Relaxed structures from a DFT study of Co at the coincidence interface of Ir(111) with two sheets of graphene

They can include metastable forms and reference structures, such as a clean host or a free molecule. Learned potentials proposed many of the starting structures, and made any amorphous part.

A periodic cell (CoIr107, net moment 2.6 μB), relaxed in r2SCAN+rVV10:
108
Lattice="11.4992 0 0 0 11.4992 0 0 0 11.4992" pbc="T T T"
Ir 3.844 0 0.001
Co 7.666 0 0
Ir 11.487 -0.001 -0.001
Ir 1.916 1.916 0
Ir 5.763 1.902 0
Ir 9.569 1.902 0
Ir -0.001 3.833 0
Ir 3.833 3.833 0
Ir 7.665 3.821 0
Ir 1.916 5.749 0
Ir 5.75 5.749 0
Ir 9.581 5.749 0
Ir -0.001 7.666 0.001
Ir 3.833 7.666 0
Ir 7.666 7.678 0
Ir 1.916 9.582 0
Ir 5.762 9.596 0
Ir 9.568 9.597 0.001
Ir 1.916 0 1.916
Ir 5.762 0 1.904
Ir 9.57 0 1.904
Ir 3.836 1.916 1.916
Ir 7.666 1.903 1.904
Ir 11.496 1.915 1.916
Ir 1.916 3.833 1.918
Ir 5.75 3.83 1.916
Ir 9.581 3.829 1.916
Ir -0.001 5.75 1.918
Ir 3.833 5.75 1.918
Ir 7.666 5.75 1.916
Ir 1.916 7.666 1.918
Ir 5.75 7.669 1.916
Ir 9.582 7.669 1.916
Ir 3.836 9.583 1.916
Ir 7.666 9.596 1.903
Ir 11.496 9.583 1.916
Ir 0 0 3.834
Ir 3.833 0 3.833
Ir 7.665 0 3.822
Ir 1.916 1.918 3.833
Ir 5.75 1.916 3.83
Ir 9.581 1.915 3.83
Ir 3.834 3.832 3.832
Ir 7.666 3.833 3.834
Ir 11.497 3.831 3.832
Ir 1.916 5.749 3.834
Ir 5.748 5.749 3.833
Ir 9.584 5.749 3.833
Ir 3.834 7.667 3.832
Ir 7.666 7.666 3.833
Ir 11.498 7.668 3.832
Ir 1.916 9.581 3.833
Ir 5.75 9.583 3.83
Ir 9.581 9.583 3.83
Ir 1.916 0 5.75
Ir 5.75 0 5.75
Ir 9.582 0 5.75
Ir 0 1.918 5.75
Ir 3.832 1.917 5.75
Ir 7.666 1.916 5.75
Ir 1.916 3.833 5.75
Ir 5.748 3.833 5.75
Ir 9.584 3.833 5.75
Ir 0 5.749 5.749
Ir 7.666 5.749 5.75
Ir 1.916 7.666 5.75
Ir 5.747 7.666 5.75
Ir 9.584 7.666 5.75
Ir 0 9.581 5.75
Ir 3.832 9.581 5.75
Ir 7.665 9.583 5.75
Ir 3.832 5.75 5.75
Ir 0 0 7.666
Ir 3.832 0 7.666
Ir 7.666 0 7.678
Ir 1.916 1.917 7.666
Ir 5.75 1.915 7.67
Ir 9.581 1.915 7.669
Ir 3.834 3.831 7.667
Ir 7.666 3.833 7.666
Ir 11.497 3.832 7.668
Ir 1.916 5.749 7.666
Ir 5.748 5.749 7.666
Ir 9.584 5.749 7.666
Ir 3.834 7.668 7.667
Ir 7.666 7.665 7.666
Ir 11.498 7.667 7.667
Ir 1.916 9.581 7.666
Ir 5.75 9.583 7.669
Ir 9.582 9.583 7.669
Ir 1.916 0 9.584
Ir 5.762 0 9.595
Ir 9.57 0 9.595
Ir 3.836 1.915 9.584
Ir 7.666 1.903 9.596
Ir 11.496 1.915 9.584
Ir 1.916 3.833 9.582
Ir 5.75 3.83 9.583
Ir 9.581 3.829 9.584
Ir -0.001 5.749 9.581
Ir 3.833 5.749 9.581
Ir 7.665 5.749 9.584
Ir 1.916 7.666 9.581
Ir 5.75 7.67 9.584
Ir 9.582 7.669 9.584
Ir 3.836 9.583 9.583
Ir 7.666 9.596 9.596
Ir 11.495 9.583 9.584

A periodic cell (CoIr108), relaxed in r2SCAN+rVV10:
109
Lattice="11.4992 0 0 0 11.4992 0 0 0 11.4992" pbc="T T T"
Ir 0.015 0.016 0.014
Ir 3.816 0.017 0.015
Ir 0.015 3.818 0.014
Ir 3.815 3.817 0.014
Ir 7.665 7.667 0.001
Co 1.916 1.917 1.915
Ir 4.14 1.917 1.917
Ir 7.665 1.917 1.915
Ir 11.19 1.917 1.913
Ir 5.776 3.874 1.915
Ir 9.556 3.874 1.915
Ir 1.915 4.141 1.916
Ir 3.872 5.776 1.915
Ir 7.665 5.753 1.915
Ir 11.458 5.777 1.915
Ir 1.915 7.667 1.915
Ir 5.751 7.666 1.914
Ir 9.579 7.667 1.916
Ir 3.872 9.556 1.915
Ir 7.665 9.58 1.915
Ir 11.457 9.557 1.915
Ir 1.915 11.192 1.915
Ir 5.774 11.459 1.915
Ir 9.554 11.459 1.915
Ir 0.015 0.017 3.816
Ir 3.815 0.016 3.816
Ir 0.014 3.817 3.816
Ir 3.815 3.818 3.816
Ir 7.665 3.843 3.843
Ir 5.758 5.76 3.835
Ir 9.572 5.759 3.836
Ir 3.842 7.667 3.843
Ir 7.665 7.666 3.829
Ir 11.488 7.667 3.842
Ir 5.758 9.573 3.835
Ir 9.571 9.574 3.836
Ir 7.665 11.49 3.843
Ir 5.776 1.917 3.872
Ir 9.555 1.917 3.87
Ir 1.915 5.776 3.871
Ir 1.915 9.556 3.871
Ir 1.917 1.918 4.138
Ir 7.665 5.752 5.749
Ir 5.75 7.666 5.75
Ir 9.579 7.667 5.75
Ir 7.665 9.582 5.75
Ir 3.872 1.916 5.775
Ir 7.665 1.917 5.752
Ir 11.459 1.917 5.775
Ir 5.758 3.838 5.758
Ir 9.571 3.838 5.758
Ir 1.915 3.874 5.775
Ir 3.836 5.76 5.758
Ir 11.492 5.76 5.759
Ir 1.914 7.666 5.751
Ir 3.835 9.572 5.759
Ir 11.494 9.573 5.758
Ir 1.915 11.46 5.775
Ir 5.758 11.495 5.758
Ir 9.572 11.495 5.758
Ir 7.665 0.003 7.665
Ir 1.915 1.917 7.665
Ir 5.751 1.917 7.665
Ir 9.578 1.917 7.664
Ir 3.842 3.843 7.665
Ir 7.665 3.832 7.665
Ir 11.487 3.844 7.664
Ir 1.916 5.753 7.664
Ir 5.75 5.752 7.665
Ir 9.58 5.751 7.665
Ir 0.001 7.668 7.664
Ir 3.829 7.666 7.665
Ir 7.665 7.667 7.665
Ir 1.915 9.58 7.665
Ir 5.75 9.582 7.665
Ir 9.58 9.582 7.664
Ir 3.842 11.489 7.665
Ir 11.488 11.49 7.664
Ir 3.871 1.917 9.554
Ir 7.665 1.918 9.577
Ir 11.457 1.918 9.554
Ir 5.758 3.838 9.571
Ir 9.572 3.838 9.571
Ir 1.915 3.873 9.555
Ir 3.836 5.76 9.572
Ir 7.664 5.752 9.58
Ir 11.494 5.761 9.571
Ir 1.916 7.667 9.578
Ir 5.75 7.667 9.579
Ir 9.58 7.667 9.579
Ir 3.837 9.573 9.571
Ir 7.664 9.581 9.581
Ir 11.494 9.573 9.571
Ir 1.915 11.46 9.554
Ir 5.759 11.495 9.571
Ir 9.571 11.495 9.571
Ir 1.913 1.916 11.191
Ir 5.775 1.917 11.459
Ir 9.554 1.917 11.457
Ir 7.665 3.844 11.486
Ir 1.916 5.778 11.459
Ir 5.758 5.76 11.494
Ir 9.571 5.76 11.494
Ir 3.841 7.667 11.487
Ir 11.488 7.667 11.487
Ir 1.915 9.557 11.458
Ir 5.758 9.574 11.494
Ir 9.571 9.573 11.494
Ir 7.664 11.49 11.486

A periodic cell (C64CoIr77, net moment 3 μB), relaxed in r2SCAN+rVV10 with the first 45 atoms held:
142
Lattice="9.4881 2.3477 0 -6.7772 7.0431 0 0 0 21.2201" pbc="T T T"
C 3.05 2.923 15.639
C 5.421 3.511 15.639
C 4.066 3.901 15.63
C 3.727 5.27 15.639
C 1.017 0.967 15.684
C 3.389 1.554 15.655
C 5.76 2.142 15.655
C 0.678 2.336 15.676
C -0.678 2.728 15.681
C 8.132 2.728 15.684
C 1.695 3.314 15.655
C -1.017 4.097 15.677
C 7.792 4.097 15.676
C -2.373 4.488 15.678
C 6.437 4.489 15.655
C 1.356 4.683 15.658
C 0 5.075 15.678
C 2.372 5.661 15.655
C -2.712 5.858 15.677
C 6.098 5.858 15.658
C -4.067 6.249 15.681
C 4.743 6.248 15.655
C -0.339 6.445 15.677
C -1.695 6.837 15.678
C 2.033 7.031 15.676
C 0.677 7.423 15.681
C -4.405 7.619 15.676
C 4.404 7.618 15.676
C 3.049 8.009 15.684
C -2.033 8.207 15.658
C 0.338 8.793 15.676
C 2.71 9.379 15.696
Ir -1.356 2.334 19.129
Ir 1.353 2.339 19.13
Ir 4.063 2.337 19.133
Ir 6.775 2.333 19.13
Ir -2.71 4.682 19.129
Ir 0 4.686 19.129
Ir 2.712 4.686 19.133
Ir 5.422 4.681 19.133
Ir -4.069 7.033 19.129
Ir -1.358 7.031 19.129
Ir 1.357 7.033 19.129
Ir 4.069 7.032 19.13
Ir 2.71 9.379 19.128
Ir -0.002 1.554 0.078
Ir 2.706 1.552 0.086
Ir 5.421 1.554 0.078
Ir -1.357 3.902 0.079
Ir 1.353 3.906 0.086
Ir 4.068 3.901 0.086
Ir 6.778 3.901 0.078
Ir -5.425 6.25 0.079
Ir -2.712 6.25 0.079
Ir -0.002 6.252 0.077
Ir 2.71 6.252 0.078
Ir 5.421 6.251 0.08
Ir 1.355 8.598 0.084
Ir 1.355 0.772 2.281
Ir -2.712 3.119 2.281
Ir -0.002 3.118 2.281
Ir 2.71 3.12 2.28
Ir 5.421 3.121 2.28
Ir 8.132 3.117 2.284
Ir -4.068 5.468 2.282
Ir -1.356 5.468 2.281
Ir 1.354 5.467 2.28
Ir 4.064 5.47 2.28
Ir -2.709 7.815 2.281
Ir 0.002 7.817 2.284
Ir 2.707 7.817 2.284
Ir -1.355 2.325 4.511
Ir 1.354 2.336 4.506
Ir 4.066 2.336 4.506
Ir 6.783 2.334 4.514
Ir -2.712 4.684 4.507
Ir -0.001 4.684 4.507
Ir 2.709 4.684 4.506
Ir 5.421 4.684 4.505
Ir -4.067 7.031 4.507
Ir -1.348 7.039 4.511
Ir 1.353 7.038 4.514
Ir 4.054 7.035 4.511
Ir 2.705 9.374 4.515
Ir 0 1.533 6.705
Ir 2.709 1.551 6.698
Ir 5.438 1.564 6.706
Ir -1.356 3.895 6.706
Ir 1.355 3.903 6.699
Ir 4.067 3.901 6.698
Ir 6.791 3.89 6.706
Ir -5.44 6.239 6.706
Ir 5.416 6.249 6.705
Ir -2.706 6.251 6.706
Ir 0.001 6.268 6.707
Ir 2.692 6.257 6.705
Co 1.354 8.596 6.703
Ir 8.138 3.093 8.839
Ir 0.019 7.836 8.842
Ir 2.679 7.826 8.84
Ir 1.35 0.761 8.861
Ir -2.716 3.124 8.872
Ir 0.004 3.119 8.867
Ir 2.711 3.118 8.868
Ir 5.43 3.122 8.865
Ir -4.064 5.467 8.869
Ir -1.358 5.461 8.873
Ir 1.348 5.477 8.865
Ir 4.061 5.465 8.869
Ir -2.713 7.815 8.868
C -1.669 1.749 12.343
C 2.057 1.946 12.336
C 0.702 2.337 12.344
C 4.43 2.533 12.312
C 3.074 2.924 12.313
C -2.008 3.119 12.323
C 6.803 3.119 12.335
C -3.364 3.511 12.315
C 5.447 3.511 12.311
C 0.364 3.707 12.325
C -0.992 4.098 12.322
C 2.736 4.294 12.312
C 1.381 4.685 12.318
C -3.702 4.882 12.321
C 5.109 4.881 12.31
C -5.058 5.273 12.338
C 3.753 5.273 12.309
C -1.33 5.468 12.311
C -2.686 5.86 12.32
C 1.043 6.055 12.322
C -0.313 6.446 12.321
C 3.414 6.643 12.331
C 2.059 7.034 12.339
C -3.025 7.229 12.323
C -4.381 7.621 12.342
C -0.652 7.815 12.323
C -2.008 8.207 12.316
C 0.365 8.793 12.341
C -0.314 1.359 12.358
C -5.397 6.643 12.355
C -6.752 7.033 12.365
C 1.721 8.403 12.354

A periodic cell (C64CoIr77, net moment 3 μB), relaxed in r2SCAN+rVV10 with the first 45 atoms held:
142
Lattice="9.4881 2.3477 0 -6.7772 7.0431 0 0 0 21.2201" pbc="T T T"
C 3.05 2.923 15.639
C 5.421 3.511 15.639
C 4.066 3.901 15.63
C 3.727 5.27 15.639
C 1.017 0.967 15.684
C 3.389 1.554 15.655
C 5.76 2.142 15.655
C 0.678 2.336 15.676
C -0.678 2.728 15.681
C 8.132 2.728 15.684
C 1.695 3.314 15.655
C -1.017 4.097 15.677
C 7.792 4.097 15.676
C -2.373 4.488 15.678
C 6.437 4.489 15.655
C 1.356 4.683 15.658
C 0 5.075 15.678
C 2.372 5.661 15.655
C -2.712 5.858 15.677
C 6.098 5.858 15.658
C -4.067 6.249 15.681
C 4.743 6.248 15.655
C -0.339 6.445 15.677
C -1.695 6.837 15.678
C 2.033 7.031 15.676
C 0.677 7.423 15.681
C -4.405 7.619 15.676
C 4.404 7.618 15.676
C 3.049 8.009 15.684
C -2.033 8.207 15.658
C 0.338 8.793 15.676
C 2.71 9.379 15.696
Ir -1.356 2.334 19.129
Ir 1.353 2.339 19.13
Ir 4.063 2.337 19.133
Ir 6.775 2.333 19.13
Ir -2.71 4.682 19.129
Ir 0 4.686 19.129
Ir 2.712 4.686 19.133
Ir 5.422 4.681 19.133
Ir -4.069 7.033 19.129
Ir -1.358 7.031 19.129
Ir 1.357 7.033 19.129
Ir 4.069 7.032 19.13
Ir 2.71 9.379 19.128
Ir -0.001 1.554 0.078
Ir 2.709 1.555 0.084
Ir 5.419 1.553 0.078
Ir -1.353 3.901 0.085
Ir 1.355 3.902 0.078
Ir 4.064 3.902 0.079
Ir 6.774 3.9 0.086
Ir -5.424 6.252 0.078
Ir -2.713 6.251 0.077
Ir -0.001 6.251 0.079
Ir 2.709 6.251 0.08
Ir 5.42 6.254 0.085
Ir 1.355 8.598 0.081
Ir 1.357 0.774 2.284
Ir -2.712 3.12 2.279
Ir -0.001 3.12 2.28
Ir 2.71 3.117 2.283
Ir 5.421 3.119 2.28
Ir 8.134 3.12 2.282
Ir -4.068 5.467 2.28
Ir -1.358 5.47 2.28
Ir 1.355 5.467 2.281
Ir 4.064 5.465 2.28
Ir -2.715 7.816 2.283
Ir -0.002 7.815 2.282
Ir 2.711 7.816 2.282
Ir -1.356 2.336 4.507
Ir 1.361 2.334 4.514
Ir 4.06 2.331 4.514
Ir 6.776 2.335 4.506
Ir -2.712 4.683 4.506
Ir -0.001 4.683 4.507
Ir 2.712 4.672 4.51
Ir 5.421 4.683 4.505
Ir -6.77 7.039 4.512
Ir -4.069 7.038 4.514
Ir -1.368 7.035 4.511
Ir 1.354 7.031 4.507
Ir 4.065 7.031 4.506
Ir 5.402 1.545 6.707
Ir 0.018 1.564 6.705
Co 2.711 1.553 6.704
Ir -1.354 3.901 6.699
Ir 1.371 3.889 6.706
Ir 4.066 3.88 6.705
Ir 6.774 3.899 6.698
Ir 2.71 6.241 6.704
Ir 5.42 6.249 6.699
Ir -5.42 6.267 6.706
Ir -2.73 6.257 6.706
Ir -0.006 6.25 6.706
Ir 1.359 8.599 6.705
Ir 1.378 0.788 8.84
Ir 2.716 3.09 8.844
Ir -2.738 7.821 8.844
Ir -2.711 3.121 8.867
Ir 0.011 3.119 8.863
Ir 5.416 3.113 8.865
Ir 8.132 3.124 8.864
Ir -4.074 5.473 8.864
Ir -1.359 5.465 8.87
Ir 1.348 5.471 8.871
Ir 4.064 5.466 8.869
Ir 0.002 7.82 8.87
Ir 2.706 7.809 8.867
C 2.384 0.601 12.341
C 4.757 1.187 12.318
C -1.681 1.773 12.343
C 7.13 1.774 12.343
C 2.045 1.97 12.333
C 0.69 2.36 12.341
C 4.418 2.557 12.313
C 3.062 2.948 12.311
C -2.02 3.143 12.325
C 6.791 3.143 12.337
C -3.376 3.535 12.318
C 5.435 3.534 12.313
C 0.351 3.73 12.322
C -1.004 4.121 12.322
C 2.724 4.318 12.31
C 1.369 4.709 12.314
C -3.714 4.905 12.324
C 5.097 4.904 12.312
C -5.07 5.297 12.341
C 3.741 5.296 12.309
C -1.342 5.491 12.311
C -2.698 5.883 12.321
C 1.031 6.079 12.322
C -0.325 6.47 12.32
C 3.402 6.667 12.333
C 2.047 7.057 12.341
C -3.037 7.253 12.324
C -0.664 7.839 12.323
C 0.013 0.013 12.366
C -0.326 1.382 12.357
C -5.409 6.666 12.357
C 1.708 8.426 12.357

A periodic cell (C64CoIr77, net moment 2.9 μB), relaxed in r2SCAN+rVV10 with the first 45 atoms held:
142
Lattice="9.4881 2.3477 0 -6.7772 7.0431 0 0 0 21.2201" pbc="T T T"
C 3.05 2.923 15.639
C 5.421 3.511 15.639
C 4.066 3.901 15.63
C 3.727 5.27 15.639
C 1.017 0.967 15.684
C 3.389 1.554 15.655
C 5.76 2.142 15.655
C 0.678 2.336 15.676
C -0.678 2.728 15.681
C 8.132 2.728 15.684
C 1.695 3.314 15.655
C -1.017 4.097 15.677
C 7.792 4.097 15.676
C -2.373 4.488 15.678
C 6.437 4.489 15.655
C 1.356 4.683 15.658
C 0 5.075 15.678
C 2.372 5.661 15.655
C -2.712 5.858 15.677
C 6.098 5.858 15.658
C -4.067 6.249 15.681
C 4.743 6.248 15.655
C -0.339 6.445 15.677
C -1.695 6.837 15.678
C 2.033 7.031 15.676
C 0.677 7.423 15.681
C -4.405 7.619 15.676
C 4.404 7.618 15.676
C 3.049 8.009 15.684
C -2.033 8.207 15.658
C 0.338 8.793 15.676
C 2.71 9.379 15.696
Ir -1.356 2.334 19.129
Ir 1.353 2.339 19.13
Ir 4.063 2.337 19.133
Ir 6.775 2.333 19.13
Ir -2.71 4.682 19.129
Ir 0 4.686 19.129
Ir 2.712 4.686 19.133
Ir 5.422 4.681 19.133
Ir -4.069 7.033 19.129
Ir -1.358 7.031 19.129
Ir 1.357 7.033 19.129
Ir 4.069 7.032 19.13
Ir 2.71 9.379 19.128
Ir -0.001 1.554 0.081
Ir 2.708 1.556 0.078
Ir 5.42 1.555 0.078
Ir -1.359 3.9 0.084
Ir 1.354 3.902 0.078
Ir 4.065 3.903 0.084
Ir 6.776 3.901 0.078
Ir 0.002 6.249 0.085
Ir -5.424 6.251 0.081
Ir -2.713 6.253 0.085
Ir 2.711 6.251 0.078
Ir 5.42 6.25 0.078
Ir 1.355 8.599 0.081
Ir 1.355 0.773 2.282
Ir -2.711 3.12 2.28
Ir 0.001 3.12 2.281
Ir 2.712 3.121 2.283
Ir 5.418 3.121 2.283
Ir 8.131 3.12 2.282
Ir -4.068 5.465 2.281
Ir -1.357 5.468 2.279
Ir 1.354 5.468 2.28
Ir 4.066 5.465 2.283
Ir -2.712 7.814 2.28
Ir -0.002 7.817 2.281
Ir 2.71 7.814 2.282
Ir -1.356 2.335 4.507
Ir 1.363 2.343 4.511
Ir 4.064 2.343 4.513
Ir 6.765 2.339 4.511
Ir -2.712 4.683 4.506
Ir -0.001 4.684 4.506
Ir 2.717 4.682 4.513
Ir 5.416 4.679 4.513
Ir -4.068 7.031 4.507
Ir -1.357 7.031 4.506
Ir 1.354 7.031 4.507
Ir 4.067 7.02 4.511
Ir 2.71 9.379 4.508
Ir 0.005 1.556 6.705
Ir 2.713 1.573 6.706
Ir 5.402 1.563 6.705
Ir -1.358 3.898 6.699
Ir 1.374 3.911 6.705
Co 4.066 3.9 6.704
Ir 6.757 3.893 6.706
Ir -5.423 6.242 6.704
Ir -2.713 6.25 6.699
Ir 0.001 6.248 6.699
Ir 2.726 6.236 6.706
Ir 5.421 6.226 6.705
Ir 1.349 8.598 6.705
Ir 2.732 3.136 8.844
Ir 5.394 3.13 8.844
Ir 4.069 5.439 8.844
Ir 1.354 0.763 8.867
Ir -2.716 3.112 8.865
Ir 0.001 3.122 8.866
Ir 8.138 3.125 8.867
Ir -4.068 5.463 8.867
Ir -1.357 5.467 8.868
Ir 1.362 5.467 8.865
Ir -2.717 7.821 8.864
Ir -0.005 7.816 8.867
Ir 2.701 7.818 8.868
C -1.651 1.741 12.343
C 2.075 1.938 12.337
C 0.72 2.328 12.343
C 4.448 2.525 12.313
C 3.092 2.916 12.314
C -1.99 3.111 12.325
C 6.821 3.111 12.334
C -3.346 3.503 12.317
C 5.465 3.502 12.313
C 0.381 3.698 12.324
C -0.974 4.089 12.323
C 2.754 4.286 12.313
C 1.398 4.677 12.317
C -3.684 4.873 12.323
C 5.126 4.872 12.312
C -5.04 5.265 12.34
C 3.771 5.264 12.312
C -1.312 5.459 12.312
C -2.669 5.851 12.322
C 1.06 6.047 12.323
C -0.295 6.438 12.321
C 3.432 6.634 12.333
C 2.077 7.025 12.34
C -3.007 7.221 12.325
C -4.363 7.612 12.344
C -0.634 7.807 12.322
C -1.99 8.198 12.317
C 0.383 8.785 12.34
C -0.296 1.35 12.359
C -5.379 6.634 12.358
C -6.734 7.024 12.367
C 1.738 8.394 12.356

A periodic cell (C64CoIr77, net moment 3 μB), relaxed in r2SCAN+rVV10 with the first 45 atoms held:
142
Lattice="9.4881 2.3477 0 -6.7772 7.0431 0 0 0 21.2201" pbc="T T T"
C 3.05 2.923 15.639
C 5.421 3.511 15.639
C 4.066 3.901 15.63
C 3.727 5.27 15.639
C 1.017 0.967 15.684
C 3.389 1.554 15.655
C 5.76 2.142 15.655
C 0.678 2.336 15.676
C -0.678 2.728 15.681
C 8.132 2.728 15.684
C 1.695 3.314 15.655
C -1.017 4.097 15.677
C 7.792 4.097 15.676
C -2.373 4.488 15.678
C 6.437 4.489 15.655
C 1.356 4.683 15.658
C 0 5.075 15.678
C 2.372 5.661 15.655
C -2.712 5.858 15.677
C 6.098 5.858 15.658
C -4.067 6.249 15.681
C 4.743 6.248 15.655
C -0.339 6.445 15.677
C -1.695 6.837 15.678
C 2.033 7.031 15.676
C 0.677 7.423 15.681
C -4.405 7.619 15.676
C 4.404 7.618 15.676
C 3.049 8.009 15.684
C -2.033 8.207 15.658
C 0.338 8.793 15.676
C 2.71 9.379 15.696
Ir -1.356 2.334 19.129
Ir 1.353 2.339 19.13
Ir 4.063 2.337 19.133
Ir 6.775 2.333 19.13
Ir -2.71 4.682 19.129
Ir 0 4.686 19.129
Ir 2.712 4.686 19.133
Ir 5.422 4.681 19.133
Ir -4.069 7.033 19.129
Ir -1.358 7.031 19.129
Ir 1.357 7.033 19.129
Ir 4.069 7.032 19.13
Ir 2.71 9.379 19.128
Ir -0.001 1.555 0.078
Ir 2.709 1.554 0.078
Ir 5.421 1.554 0.08
Ir -1.355 3.901 0.077
Ir 1.354 3.902 0.083
Ir 4.064 3.9 0.079
Ir 6.778 3.9 0.08
Ir -2.709 6.247 0.085
Ir 0.001 6.249 0.077
Ir 5.418 6.247 0.085
Ir -5.423 6.253 0.086
Ir 2.71 6.25 0.078
Ir 1.354 8.597 0.081
Ir 1.355 0.77 2.281
Ir -2.709 3.118 2.28
Ir 0.002 3.12 2.284
Ir 2.708 3.119 2.283
Ir 5.42 3.118 2.281
Ir 8.133 3.119 2.282
Ir -4.067 5.466 2.28
Ir -1.356 5.466 2.28
Ir 1.355 5.463 2.283
Ir 4.067 5.465 2.28
Ir -2.712 7.815 2.28
Ir 0 7.812 2.282
Ir 2.71 7.811 2.281
Ir -1.347 2.341 4.511
Ir 1.354 2.34 4.514
Ir 4.055 2.337 4.511
Ir 6.777 2.333 4.507
Ir -2.711 4.681 4.506
Ir 0.007 4.679 4.514
Ir 2.706 4.676 4.513
Ir 5.422 4.681 4.505
Ir -4.067 7.028 4.506
Ir -1.356 7.028 4.507
Ir 1.357 7.018 4.511
Ir 4.066 7.028 4.506
Ir 2.71 9.377 4.507
Ir 0.003 1.57 6.706
Ir 2.694 1.559 6.704
Ir 5.417 1.552 6.705
Ir -1.337 3.908 6.706
Co 1.357 3.897 6.704
Ir 4.049 3.889 6.706
Ir 6.782 3.901 6.705
Ir -5.422 6.246 6.698
Ir -2.709 6.245 6.699
Ir 0.016 6.234 6.707
Ir 2.711 6.223 6.705
Ir 5.42 6.242 6.698
Ir 1.355 8.587 6.705
Ir 0.025 3.134 8.843
Ir 2.686 3.123 8.843
Ir 1.36 5.436 8.844
Ir 1.351 0.774 8.861
Ir -2.71 3.12 8.868
Ir 5.427 3.121 8.871
Ir 8.133 3.112 8.867
Ir -4.069 5.462 8.867
Ir -1.346 5.463 8.866
Ir 4.06 5.455 8.866
Ir -2.714 7.808 8.869
Ir -0.007 7.817 8.871
Ir 2.709 7.811 8.865
C 2.461 0.637 12.343
C 4.834 1.224 12.317
C -1.604 1.809 12.344
C 7.207 1.81 12.343
C 2.122 2.006 12.338
C 0.767 2.397 12.346
C 4.495 2.593 12.312
C 3.139 2.984 12.315
C -1.943 3.179 12.325
C 6.868 3.179 12.336
C -3.299 3.571 12.316
C 5.512 3.571 12.312
C 0.428 3.766 12.328
C -0.927 4.157 12.324
C 2.801 4.354 12.313
C 1.445 4.745 12.318
C -3.637 4.942 12.321
C 5.174 4.941 12.311
C -4.993 5.333 12.338
C 3.818 5.333 12.309
C -1.265 5.528 12.313
C -2.621 5.919 12.321
C 1.107 6.115 12.324
C -0.248 6.506 12.322
C 3.479 6.703 12.33
C 2.124 7.093 12.338
C -2.96 7.289 12.323
C -0.587 7.875 12.323
C 0.09 0.05 12.367
C -0.249 1.419 12.36
C -5.332 6.703 12.356
C 1.785 8.463 12.356

A periodic cell (C64CoIr77, net moment 3 μB), relaxed in r2SCAN+rVV10 with the first 45 atoms held:
142
Lattice="9.4881 2.3477 0 -6.7772 7.0431 0 0 0 21.2201" pbc="T T T"
C 3.05 2.923 15.639
C 5.421 3.511 15.639
C 4.066 3.901 15.63
C 3.727 5.27 15.639
C 1.017 0.967 15.684
C 3.389 1.554 15.655
C 5.76 2.142 15.655
C 0.678 2.336 15.676
C -0.678 2.728 15.681
C 8.132 2.728 15.684
C 1.695 3.314 15.655
C -1.017 4.097 15.677
C 7.792 4.097 15.676
C -2.373 4.488 15.678
C 6.437 4.489 15.655
C 1.356 4.683 15.658
C 0 5.075 15.678
C 2.372 5.661 15.655
C -2.712 5.858 15.677
C 6.098 5.858 15.658
C -4.067 6.249 15.681
C 4.743 6.248 15.655
C -0.339 6.445 15.677
C -1.695 6.837 15.678
C 2.033 7.031 15.676
C 0.677 7.423 15.681
C -4.405 7.619 15.676
C 4.404 7.618 15.676
C 3.049 8.009 15.684
C -2.033 8.207 15.658
C 0.338 8.793 15.676
C 2.71 9.379 15.696
Ir -1.356 2.334 19.129
Ir 1.353 2.339 19.13
Ir 4.063 2.337 19.133
Ir 6.775 2.333 19.13
Ir -2.71 4.682 19.129
Ir 0 4.686 19.129
Ir 2.712 4.686 19.133
Ir 5.422 4.681 19.133
Ir -4.069 7.033 19.129
Ir -1.358 7.031 19.129
Ir 1.357 7.033 19.129
Ir 4.069 7.032 19.13
Ir 2.71 9.379 19.128
Ir -0.001 1.555 0.078
Ir 2.709 1.555 0.08
Ir 5.42 1.554 0.08
Ir -1.356 3.902 0.083
Ir 1.352 3.902 0.078
Ir 4.066 3.902 0.081
Ir 6.777 3.903 0.078
Ir -5.42 6.249 0.086
Ir -2.711 6.25 0.077
Ir 2.707 6.249 0.086
Ir 5.422 6.25 0.078
Ir -0.002 6.25 0.077
Ir 1.354 8.601 0.086
Ir 1.353 0.774 2.281
Ir -2.709 3.122 2.283
Ir -0.004 3.121 2.284
Ir 2.709 3.12 2.281
Ir 5.422 3.12 2.281
Ir 8.131 3.119 2.281
Ir -4.067 5.468 2.28
Ir -1.356 5.464 2.283
Ir 1.355 5.467 2.28
Ir 4.068 5.468 2.28
Ir -2.712 7.814 2.281
Ir -0.002 7.813 2.281
Ir 2.71 7.815 2.28
Ir -1.358 2.343 4.514
Ir 1.344 2.34 4.511
Ir 4.065 2.336 4.506
Ir 6.776 2.336 4.507
Ir -2.705 4.682 4.514
Ir -0.006 4.679 4.514
Ir 2.71 4.683 4.505
Ir 5.429 4.691 4.51
Ir -4.067 7.031 4.507
Ir -1.355 7.02 4.512
Ir 1.354 7.031 4.507
Ir 4.066 7.032 4.506
Ir 2.71 9.379 4.507
Ir 5.42 1.548 6.705
Ir -0.018 1.563 6.705
Ir 2.706 1.555 6.705
Co -1.356 3.901 6.705
Ir 1.338 3.893 6.706
Ir 4.071 3.904 6.704
Ir 6.778 3.921 6.706
Ir -5.42 6.247 6.698
Ir -2.696 6.236 6.707
Ir -0.001 6.227 6.706
Ir 2.708 6.245 6.698
Ir 5.438 6.258 6.706
Ir 1.353 8.598 6.698
Ir -2.689 3.138 8.844
Ir -0.025 3.128 8.842
Ir -1.351 5.44 8.845
Ir 1.353 0.767 8.865
Ir 2.716 3.12 8.871
Ir 5.421 3.116 8.871
Ir 8.129 3.13 8.861
Ir -4.06 5.464 8.865
Ir 1.348 5.459 8.865
Ir 4.062 5.469 8.869
Ir -2.717 7.816 8.872
Ir -0.001 7.817 8.867
Ir 2.706 7.815 8.864
C 2.375 0.634 12.339
C 4.749 1.22 12.313
C -1.69 1.806 12.344
C 7.122 1.807 12.344
C 2.036 2.003 12.331
C 0.681 2.393 12.343
C 4.41 2.589 12.307
C 3.054 2.981 12.307
C -2.029 3.176 12.325
C 6.783 3.176 12.334
C -3.384 3.568 12.317
C 5.427 3.567 12.308
C 0.343 3.763 12.326
C -1.012 4.154 12.324
C 2.715 4.351 12.309
C 1.36 4.742 12.317
C -3.723 4.938 12.323
C 5.088 4.938 12.308
C -5.079 5.33 12.342
C 3.732 5.329 12.308
C -1.351 5.524 12.314
C -2.707 5.916 12.322
C 1.022 6.112 12.326
C -0.334 6.503 12.324
C 3.394 6.7 12.335
C 2.039 7.09 12.344
C -3.046 7.285 12.32
C -0.672 7.872 12.323
C 0.004 0.046 12.369
C -0.334 1.415 12.359
C -5.418 6.699 12.357
C 1.7 8.459 12.36
